DFT results

Crystal; Space group; System; Theory; Remark; Surface energy [J/m²]
YTaC2; R-3m; (10-10) surface, 4.7 Å film; PET-OMAD-S (machine-learned potential); -; 3.29
Heusler TiFe2Sn; -; (110)-oriented surface, 6.3 Å film; WC; doubtful: it includes the strain energy of another functional's geometry; 2.31
Ca3Au; Pnma; (100) surface, 7.8 Å film; r²SCAN; doubtful: it includes the strain energy of another functional's geometry; 0.58
MoPAs; Cmc2_1; (010)-oriented surface, 17.3 Å film; r²SCAN; doubtful: it includes the strain energy of another functional's geometry; 1.07
ordered Sc0.5In0.5N; R-3m; (10-10)-oriented surface, 3.8 Å film; DFT-LDA; doubtful: it includes the strain energy of another functional's geometry; 2.04
InBNSb; R3m; (11-20) surface, 5.4 Å film; DFT-LDA; doubtful: it includes the strain energy of another functional's geometry; 0.84
TiMo; Cmmm; (100)-oriented surface, 7.9 Å film; SevenNet-l3i5 (machine-learned potential); -; 2.14
Ga3PAs2; Imm2; (010)-oriented surface, 18.0 Å film; PBE+D4; doubtful: it includes the strain energy of another functional's geometry; 0.87
Fe2SbAsS2; P-1; (010)-oriented surface, 5.4 Å film; WC; doubtful: it includes the strain energy of another functional's geometry; 1.22
K2RhF6; P-3m1; (10-10) surface, 4.9 Å film; SevenNet-l3i5 (machine-learned potential); -; 0.22
CoPdNi; P3m1; (11-20)-oriented surface, 3.9 Å film; GGA-PBEsol; -; 2.25
Al3P2As; P3m1; (11-20)-oriented surface, 9.9 Å film; AM05; doubtful: it includes the strain energy of another functional's geometry; 0.89